Calculated properties

r²SCAN-D4//ωB97X-D3(BJ) gives the gas-phase dissociative ionization e⁻ + BMe2(StBu) → BMe2⁺ + StBu + 2 e⁻ (remark: not checked against measurements) a thermochemical threshold energy at 0 K of 10.40 eV.

r²SCAN+rVV10 gives a vacuum-separated Hf₀.₅Zr₀.₅O₂ (100) slab containing 6 cation planes and constructed from the antipolar orthorhombic structure (space group Pbca) (uncapped, 2×1 surface supercell, Hf and Zr each occupying every other cation plane, face indexed on a 10.0 × 5.2 × 5.1 Å lattice) (remark: not checked against measurements; the k-mesh can miss a band edge) an ionisation energy (mean of both faces) of 8.07 eV, an electron affinity (mean of both faces) of 3.91 eV and a computed band gap (counting any surface states) of 4.15 eV.

transition-state theory on rev-vdW-DF2//r²SCAN+rVV10 gives the reaction NH2* → NH* + H* (ligand's decomposition on a metal; following NH3 → NH2* + H) on bare Ru(0001) facet (1.01 nm² surface cell) a log10 of the rate constant of crossing the barrier in s⁻¹ (100 °C) of 5.7, a log10 of the rate constant of crossing the barrier in s⁻¹ (200 °C) of 7.2, a log10 of the rate constant of crossing the barrier in s⁻¹ (300 °C) of 8.2 and a log10 of the rate constant of crossing the barrier in s⁻¹ (400 °C) of 8.9.

r²SCAN+rVV10 gives adsorption system of SiF₂ on hydroxylated Al₂O₃(0001) (α phase), 15.3 bridging OH nm^-2 (adsorbed as the whole molecule, 0.73 per square nanometre) a shortest bond from adsorbate Si to surface O of 1.85 Å, a shortest hydrogen bond (O-H···F, from the surface's H to the acceptor) of 2.12 Å and a largest change in Si-F bond length on adsorption of 0.050 Å.

ωB97M-V//ωB97X-D3(BJ) predicts that the gas-phase dissociative electron attachment e⁻ + SiH2I → SiHI⁻ + H (remark: not checked against measurements) has a thermochemical threshold energy at 0 K of 0.99 eV.

DFT (LDA) predicts that rutile TiO₂ with 1 Ti replaced by Sn in a supercell of 8 formula units ((001) film at -2% biaxial strain, space group Immm, the ideal rutile cell's axes a ≤ b, single domain at 0 K and fixed strain) (remark: the same calculation in r2SCAN+rVV10 missed its lab check; functionals disagree over twofold along one direction; functionals give different space groups; undoped rutile TiO2 comes out much too soft) has a mean static permittivity of 190, a static permittivity normal to the film of 157, a static permittivity along a of 206, a static permittivity along b of 206 and a static permittivity along c of 157.

r²SCAN-D4/SMD//B3LYP-D4 predicts that the aqueous cleavage of the Ge-Si bond of Ge(OSiH3)3-SiH3 (a cluster model of SiGe under its native oxide) by HF (explicit solvation by 3 extra waters, 1 molar etchant, direct channel, not via an adduct) (remark: this method missed its lab check; the change with temperature is unreliable; ωB97M-V's barriers for Ge and SiGe are far above those from measured etch rates) has a log10 of the Eyring rate per bond in s⁻¹ (80 °C, 1 mol/L of etchant) of -13.4.

scalar-relativistic PBE0 predicts that an isolated neutral Ti–Sr atom pair (energy: CM frame, scattering: classical, potential: repulsive part, state: lowest found) (remark: not checked against measurements) has a momentum-transfer cross section (at 100 eV) of 4.12 Å², a momentum-transfer cross section (at 300 eV) of 2.50 Å², a momentum-transfer cross section (at 1000 eV) of 1.29 Å² and a momentum-transfer cross section (at 3000 eV) of 0.626 Å².